At the RPBE//rev-vdW-DF2 level, Ti(CH3)2* + H* → Ti(CH3)* + CH4* on TiN(100) (N/Ti termination) (remark: this method puts whole depositions too far uphill) shows a reaction energy (each species adsorbed separately) of 0.12 eV.

According to rev-vdW-DF2, the reaction CN* → C* + N* on Ir(111) precovered with 7.8 CH per nm² (1.03 nm² cell) (remark: not checked against measurements) has a reaction energy (each species adsorbed separately) of 1.16 eV.

According to HSE06-D3(BJ)//r2SCAN+rVV10, the reaction OH* + tBuCOOH → O2CtBu* + H2O (tBuCOOH = pivalic acid) on a-Al2O3 with an OH site density of 7.2 sites/nm² (1.11 nm² cell) (remark: not checked against measurements; one patch of a glass that a learned potential made; the slab has a lower form) has a reaction energy (from the separated reactants to the adsorbed products) of -1.29 eV and a reaction energy (from the separated reactants to the separated products, with the surface annealed) of -0.57 eV.

According to RPBE//rev-vdW-DF2, Si* + MoF5* → SiF* + MoF4* on Si-terminated tetragonal MoSi2(112) (remark: this method puts whole depositions too far uphill; the surface itself rearranges) has a reaction energy (each species adsorbed separately) of -0.42 eV.

At the rev-vdW-DF2//r2SCAN+rVV10 level, the reaction AlMe3 → AlMe2* + Me* (dissociative adsorption) on Ru(0001), with a quarter layer of O in hcp hollows (2×2) (1.01 nm² cell) (remark: not checked against measurements) shows a reaction energy (from the separated reactants to the product) of -1.98 eV.

At the RPBE//rev-vdW-DF2 level, CH2CH* + O* -> C2H2* + OH* on Mo (111) (remark: not checked against measurements) shows a reaction energy (each species adsorbed separately) of -0.14 eV.

At the optB88-vdW//rev-vdW-DF2 level, CH3CH2O* → CH3CHO* + H* on W(110) (remark: not checked against measurements) shows a reaction energy (each species adsorbed separately) of -0.16 eV.

At the optB88-vdW//rev-vdW-DF2 level, the reaction W(CH3)* + H* → W* + CH4* on Si-terminated tetragonal WSi2(112) (remark: this method puts whole depositions too far uphill) shows a reaction energy (each species adsorbed separately) of 0.88 eV.

According to r2SCAN+rVV10//rev-vdW-DF2, the reaction MoH(Cp)* → MoH* + (Cp)* on Si-terminated Mo3Si(110) (remark: this method puts whole depositions too far uphill) has a reaction energy (each species adsorbed separately) of 2.10 eV.

According to RPBE//r2SCAN+rVV10, the reaction PH2* + H* → PH* + H2(g) (elimination from an adsorbed fragment; the group's H leaves with the other site's H, and its P atom bonds to that site) at neighbouring atoms of two dimers in one row (Si-PH2 and Si-H) on otherwise hydrogen-covered silicon (001)-(2×1) surface (2.36 nm² cell) (remark: not checked against measurements) has a reaction energy (to the separated products) of 1.34 eV, a reaction energy (to the adsorbed products, before desorption) of 1.37 eV and a desorption energy of the gaseous product of -0.03 eV.

According to RPBE//rev-vdW-DF2, the surface reaction SiI3OCH(CH2N(CH3)2)(CH3)(ads) → dmap(ads) + SiI3(ads) on NiSi2(111) (Si termination) (dmap: 1-dimethylamino-2-propoxide) (remark: not checked against measurements) has a reaction energy (each species adsorbed separately) of -0.94 eV.

According to optB88-vdW//r2SCAN+rVV10, the reaction Mo(cht)(CO)3 → Mo(cht)(CO)2* + CO (Mo(cht)(CO)3 = tricarbonyl(cycloheptatriene)molybdenum) at a full inhibitor layer of bis(dimethylamino)dimethylsilane (bound by SiMe2(NMe2)2 + H* → SiC4H12N* + C2H7N; 2.1 per nm²) on a-SiO2 with an OH site density of 4.1 sites/nm² (1.45 nm² cell) (remark: not checked against measurements; one patch of a glass that a learned potential made; other bonds change too; the slab has a lower form) has a reaction energy (from the separated reactants to the adsorbed products) of 0.71 eV and a reaction energy (from the separated reactants to the separated products) of 0.89 eV.

At the optB88-vdW//r2SCAN+rVV10 level, the reaction Ru(tmm)(CO)3 → C7H5O3Ru* + H* (by C-H scission; Ru(tmm)(CO)3 = tricarbonyl(trimethylenemethane)ruthenium) on Cu2O(100) with 5.6 bridging OH per nm² (a model of copper's native oxide) (1.43 nm² cell) (remark: not checked against measurements) shows a reaction energy (from the separated reactants to the adsorbed products, with the surface annealed) of -0.18 eV.

At the rev-vdW-DF2//r2SCAN+rVV10 level, the reaction MoCl5 → MoCl4* + Cl* at a full inhibitor layer of butylphosphonic acid (bound by BuPO3H2 → PC4H10O3* + H*; 3.8 per nm²), less one molecule per cell, on bare C54-TiSi2(001) (1.57 nm² cell) (remark: not checked against measurements; other bonds change too; the slab has a lower form) shows a reaction energy (from the separated reactants to the adsorbed products) of -3.15 eV.

At the r2SCAN+rVV10//rev-vdW-DF2 level, the reaction Al(CH3)Cl2* → AlCl2* + CH3* on Al-terminated Al3Ti(110) (remark: this method puts whole depositions too far uphill) shows a reaction energy (each species adsorbed separately) of 0.44 eV.

At the rev-vdW-DF2//r2SCAN+rVV10 level, the reaction [C4H9O3P]H* + Ru(EtCp)2 → [C4H9O3P]Ru(EtCp)* + EtCpH (Ru(EtCp)2 = bis(ethylcyclopentadienyl)ruthenium) at a full inhibitor layer of butylphosphonic acid (bound by BuPO3H2 + OH* → PC4H10O3* + H2O; 3.3 per nm²), less one molecule per cell, on a-HfO2 with an OH site density of 6.7 sites/nm² (1.19 nm² cell) (remark: not checked against measurements; one patch of a glass that a learned potential made) shows a reaction energy (from the separated reactants to the adsorbed products) of 0.75 eV and a reaction energy (from the separated reactants to the separated products) of 1.52 eV.

According to r2SCAN+rVV10//rev-vdW-DF2, the reaction AlH3(N(CH3)3)* → AlH3* + N(CH3)3* on Al-terminated Al3Ta(110) (remark: this method puts whole depositions too far uphill) has a reaction energy (each species adsorbed separately) of -0.20 eV.

At the r2SCAN+rVV10//rev-vdW-DF2 level, the fragmentation of adsorbed CH3C(CH2)(CH3)N into CH3C(CH3)N and CH2 adspecies on Si-terminated TaSi2(10-12) (remark: not checked against measurements; the surface itself rearranges) shows a reaction energy (each species adsorbed separately) of 0.41 eV.

According to r2SCAN+rVV10//rev-vdW-DF2, *CH2N → *CH2 + *N on Mo5Si3(110) (Si-terminated) (remark: not checked against measurements) has a reaction energy (each species adsorbed separately) of -0.26 eV.

At the optB88-vdW//rev-vdW-DF2 level, C2 dissociation (C2* → 2 C*) on the mixed Al/Sc termination of Al3Sc(111) (remark: not checked against measurements; the surface itself rearranges; an adsorbed atom has sunk below the surface) shows a reaction energy (each species adsorbed separately) of -0.56 eV.

According to r2SCAN+rVV10, the reaction Zr-O + H2O → Zr-OH + H-O of one molecule with one Zr-O bond in Zr2Al2O7 with an amorphous structure (at one 2.06 Å bond picked as typical, with the attacked Zr bonded to 8 O, and the leaving O to 3 Zr at angles of 111° and 121° to the bond) (remark: this method missed its lab check on reaction energies; a learned potential made the glass; other bonds change too; the search is unsure in glasses with a metal; the attacked bond doesn't fully break) has a reaction energy (from the free gas and the empty glass, negative if favourable) of 1.51 eV.

According to optB88-vdW//rev-vdW-DF2, *CH2CC → *CHCC + *H on CoSi2(111) (Si-terminated) (remark: not checked against measurements) has a reaction energy (each species adsorbed separately) of 0.42 eV.

According to HSE06-D3(BJ)//r2SCAN+rVV10, the etch step *TiCl + *O + HF(g) + HF(g) → *TiCl-F + *O-H + HF(g) (HF splitting its H-F bond over TiCl and O, with a second HF as the proton's relay) on rutile TiO2(110) slab chlorinated to 2.6 terminal Cl and 2.6 bridging Cl per square nanometer (1.15 nm² cell) (remark: not checked against measurements; includes the strain of a crowded layer; other bonds change too; sensitive to the slab's thickness; the product isn't quite the equation's) has a reaction energy (from the separated reactants to the separated products) of -1.12 eV, a reaction energy (from the separated reactants to the adsorbed products, before desorption) of -1.72 eV and a desorption energy of the gaseous product of 0.60 eV.

At the RPBE//r2SCAN+rVV10 level, the reaction CH3* + H* → CH4(g) (recombinative desorption) at the two atoms of one dimer (Ga-CH3 and P-H) on otherwise clean GaP(001)-2×4 with mixed dimers (2.36 nm² cell) (remark: not checked against measurements; the surface rearranged as it relaxed) shows a reaction energy (to the separated products) of -0.20 eV, a reaction energy (to the adsorbed products, before desorption) of -0.13 eV and a desorption energy of the gaseous product of -0.07 eV.